Q: What does PBEsol give for WMoGeSi3 (space group Pm)?
A: The mean distance from Mo to its 10 nearest neighbours is 2.630 Å.

Task: estimate the PBEsol result for ScBN₂ (space group Pmn2₁).
Answer: theoretical band gap 0.71 eV

Task: estimate the r2SCAN+SOC result for the (101) surface of Zr2Rh (space group I4/mcm) (8.4 Å film).
Answer: work function 3.68 eV

Task: estimate the r²SCAN result for Cu₂InGaO₄ (space group P3̄m1).
Answer: theoretical widest gap near the Fermi level 0.755 eV and theoretical gap between filled and empty levels 0.755 eV